Calculated properties

| formula | method | remark | reaction energy (each species adsorbed separately) [eV] |
|---|---|---|---|
| the reaction H2* + I* → HI* + H* on Mo(321) | RPBE//rev-vdW-DF2 | not checked against measurements | 1.36 |
| CHCHCHCHC(ads) → CCHCHCHC(ads) + H(ads) on the Ru(0001) surface | optB88-vdW//rev-vdW-DF2 | not checked against measurements | -0.41 |